GaN, phosphorus on the nitrogen site adjacent to phosphorus on the nitrogen site, charge +2, atom: P with 4 Ga at 2.26 to 2.53 Å and 1 P at 2.33 Å, part of the defect / r2SCAN ΔSCF (remark: such values missed their lab check, which had only other elements) / P 2p core-level shift with respect to P_Ga in the +2 charge state: -4.03 eV / initial-state term of ΔEB(P 2p) (reference: P on the Ga site, defect charge +2): -3.26 eV / final-state contribution to the P 2p core-level shift relative to P on the Ga site in charge state +2: -0.77 eV
zinc blende Si₀.₅Ge₀.₅ (F4̄3m, No. 216), phosphorus on the silicon site adjacent to boron on the germanium site, an ordered alloy, charge 0, atom: P with 1 B at 2.07 Å and 3 Ge at 2.43 to 2.44 Å, part of the defect / HSE06 ΔSCF on r2SCAN geometries (remark: such values missed their lab check, which had only other elements; one k-point can split like atoms by about 0.3 eV) / P 2p core-level shift with respect to P_Ge in the +1 charge state: -0.46 eV
α-Al₂O₃, phosphorus on the oxygen site, charge +1, atom: P with 1 O at 1.84 Å and 4 Al at 2.13 to 2.34 Å, part of the defect / HSE06 ΔSCF on r2SCAN geometries (remark: such values missed their lab check, which had only other elements) / P 2p core-level shift with respect to P_Al in the +2 charge state: -6.89 eV
β-Si₃N₄, phosphorus on the silicon site adjacent to phosphorus on the silicon site, charge -2, atom: P with 4 N at 1.53 to 1.71 Å, part of the defect / r2SCAN ΔSCF (remark: such values missed their lab check, which had only other elements) / P 2p core-level shift with respect to P_Si in the +1 charge state: -2.29 eV / initial-state term of ΔEB(P 2p) (reference: P on the Si site, defect charge +1): -2.31 eV / final-state contribution to the P 2p core-level shift relative to P on the Si site in charge state +1: 0.02 eV
4H-SiC, hydrogen at an interstitial site adjacent to phosphorus on the silicon site, 4H polytype, charge 0, on the Si site with 4 C at 1.89 to 1.90 Å, atom: P with 1 H at 1.58 Å and 4 C at 1.84 to 1.98 Å, part of the defect / r2SCAN ΔSCF (remark: such values missed their lab check, which had only other elements) / P 2p core-level shift with respect to P_Si in the +1 charge state: -0.82 eV / initial-state term of ΔEB(P 2p) (reference: P on the Si site, defect charge +1): -0.70 eV / final-state contribution to the P 2p core-level shift relative to P on the Si site in charge state +1: -0.12 eV
AlN, phosphorus on the aluminum site, charge -2, atom: P with 2 N at 1.84 to 1.85 Å and 2 Al at 2.54 Å, part of the defect / PBEsol ΔSCF on r2SCAN geometries (remark: such values missed their lab check, which had only other elements) / P 2p core-level shift with respect to P_Al in the +2 charge state: -6.22 eV
InP, phosphorus interstitial, charge +1, atom: P with 2 P at 2.22 Å and 1 In at 2.46 Å, part of the defect / HSE06 ΔSCF on r2SCAN geometries (remark: such values missed their lab check, which had only other elements; one k-point can split like atoms by about 0.3 eV) / P 2p binding energy shift with respect to the pristine bulk: 0.90 eV
alpha-quartz SiO₂, phosphorus on the silicon site adjacent to germanium on the silicon site, charge +1, atom: P with 4 O at 1.53 to 1.54 Å, part of the defect / r2SCAN ΔSCF (remark: such values missed their lab check, which had only other elements) / P 2p core-level shift with respect to P_Si in the +1 charge state: -0.16 eV / initial-state term of ΔEB(P 2p) (reference: P on the Si site, defect charge +1): -0.11 eV / final-state contribution to the P 2p core-level shift relative to P on the Si site in charge state +1: -0.05 eV
wurtzite ZnO (P63mc), P on O's site, charge -1, atom: P with 4 Zn at 2.21 Å, part of the defect / r2SCAN ΔSCF (remark: such values missed their lab check, which had only other elements) / P 2p core-level shift with respect to P_Zn in the +3 charge state: -8.95 eV / initial-state term of ΔEB(P 2p) (reference: P on the Zn site, defect charge +3): -7.68 eV / final-state contribution to the P 2p core-level shift relative to P on the Zn site in charge state +3: -1.27 eV